DFT results

PBEsol on HSE06 geometries predicts that interstitial Cu (Cu$_{\mathrm{i}}$) in quartz (SiO$_2$) [P3$_2$21, No. 154] (charge +2, spin 1/2, about C1 symmetry, nucleus: O with 2 Si at 1.68 to 1.69 Å and 1 Cu at 1.89 Å, 1.89 Å from the atom with the most spin, mean of 2 alike) has an isotropic ¹⁷O hyperfine constant A$_{iso}$ of -22.9 MHz, a ¹⁷O dipolar hyperfine coupling T (A∥ = a$_{iso}$ + 2T) of -13.6 MHz, a ¹⁷O quadrupole coupling constant of 5.51 MHz and a N↑ − N↓ in the atom's Voronoi cell of 0.076 electrons.
PBEsol on HSE06 geometries predicts that a vacancy–Ti defect pair (VO–TiHf) in monoclinic HfO$_2$ (charge +1, spin 1/2, on the O site with 3 Hf at a mean 2.08 Å, about C1 symmetry, nucleus: O with 2 Hf at 2.00 to 2.10 Å and 1 Ti at 2.11 Å, 2.11 Å from the atom with the most spin) has an isotropic ¹⁷O hyperfine constant A$_{iso}$ of 3.84 MHz, a ¹⁷O dipolar hyperfine coupling T (A∥ = a$_{iso}$ + 2T) of -2.52 MHz, a ¹⁷O quadrupole coupling constant of 1.73 MHz and a N↑ − N↓ in the atom's Voronoi cell of 0.027 electrons.